| Formula | Case | Functional | Remark | Result |
|---|---|---|---|---|
| originally bare monoclinic HfO2(-111) on which O has been replaced by 2 Cl at 0.8 per nm² | recoil ejection of HfCl2 from the surface, 17.1 eV outward normal kick, whole HfCl2 moiety with shared ligands, anchored by 5 Hf-O and 3 Cl-Hf bonds, Hf 1.77 Å below the highest atom, 1.31 nm² cell, 0 K, 1 trajectory | r²SCAN molecular dynamics | may be off, as the trajectory didn't conserve energy well | net potential-energy increase ΔEp after 167.02 fs 11.35 eV; net potential-energy increase ΔEp after 238.08 fs 12.52 eV; net potential-energy increase ΔEp after 337.06 fs 13.27 eV; net potential-energy increase ΔEp after 457.06 fs 12.80 eV |
| H-terminated Si(100)-(2×1) (initially one H per dimer atom) with 3.4 H atoms per nm² replaced by Br | recoil ejection of SiBr from the surface, single trajectory, recoil energy 19.03 eV, whole SiBr group kicked along the outward surface normal, 3 Si–Si bonds to the surface, group's Si atom 2.07 Å below the topmost atom, 1.18 nm² cell, 0 K | r²SCAN molecular dynamics | - | net potential-energy increase ΔEp after 72.38 fs 8.41 eV; net potential-energy increase ΔEp after 84.34 fs 9.27 eV; net potential-energy increase ΔEp after 96.88 fs 9.86 eV; net potential-energy increase ΔEp after 109.93 fs 10.24 eV; net potential-energy increase ΔEp after 123.13 fs 10.33 eV |
| fluorinated α-Al2O3(0001), with 15.3 bridging F per nm², then modified (O replaced by 2 F: 0.7 per nm²) | recoil ejection of AlF from the surface, kick along the outward normal to the group AlF as a whole, which has 3 Al-F bonds to the surface and whose Al lies 1.63 Å below the highest atom, 1.37 nm² cell at 0 K, one trajectory after a recoil of 17.78 eV | r²SCAN molecular dynamics | - | net potential-energy increase ΔEp after 6.27 fs 1.92 eV; net potential-energy increase ΔEp after 12.79 fs 5.25 eV; net potential-energy increase ΔEp after 20.15 fs 8.44 eV; net potential-energy increase ΔEp after 29.85 fs 11.37 eV; net potential-energy increase ΔEp after 43.74 fs 12.56 eV; net potential-energy increase ΔEp after 59.68 fs 13.99 eV |